Within HSE, BaSrHf3O8 (space group Cm) is found to have a theoretical smallest direct gap of 5.949 eV.